amorphous SiO2 with 4.1 Si-CH3 per nm², etch step (*O)2Si(CH3)2 + H2O(g) → (*O)2Si(CH3)(OH) + CH4(g) (H2O replacing CH3), at the Si that starts bonded to O at 1.64, O at 1.65, C at 1.84 and C at 1.85 Å, whose 1.85 Å bond breaks, 1.45 nm² cell; HSE06-D3(BJ)//r2SCAN+rVV10 (remark: r2SCAN+rVV10 missed its lab check on barriers; may include the release of crowding strain; one patch of a glass that a learned potential made; one site of one small amorphous model); activation barrier (from the adsorbed state) 2.37 eV